[HSE06-D3(BJ)//r²SCAN+rVV10] α-cristobalite SiO2(101) with 4.9 F per nm², etch step (*O)2SiF2 + F(g) → (*O)SiF3 + *O• (F• breaking the Si-O back bond, from the Si side; once the site has reacted with 1 HF), 1.63 nm² cell (remark: not checked against measurements; a structure isn't fully relaxed): adsorption energy before reaction (negative if bound) = -0.12 eV
[HSE06-D3(BJ)//r²SCAN+rVV10] Ge(100)-(2×1) with each dimer carrying OH on one atom and H on the other, OH always on the same side of the row, reaction O-H* + Ti(NMe2)4 → O-Ti(NMe2)3* + HNMe2 (first ligand exchange), lateral cell area of 1.28 nm² (remark: not checked against measurements): adsorption energy before reaction (negative if bound) = -1.00 eV, reaction energy (from the separated reactants to the separated products) = -1.52 eV, reaction energy (from the separated reactants to the adsorbed products, before desorption) = -1.51 eV, desorption energy of the gaseous product = -0.01 eV